DFT results

When the reaction Ru(EtCp)2 → C14H17Ru* + H* (by C-H scission; Ru(EtCp)2 = bis(ethylcyclopentadienyl)ruthenium) at a full inhibitor layer of chlorotrimethylsilane (bound by SiMe3Cl → SiC3H8Cl* + ½ H2; 1.9 per nm²), less one molecule per cell, on clean Ru(0001) surface (slab cell with a surface area of 1.57 nm²) is calculated with r²SCAN+rVV10 (remark: an unconfirmed saddle; the inhibitors move aside, over an unknown barrier; the reference layer relaxed to a lower form), the Bader charge of the reacting Ru atom at the transition state is 0.09 e, the Bader charge of the reacting C atom at the transition state is -0.27 e and the Bader charge of the reacting H atom at the transition state is -0.02 e.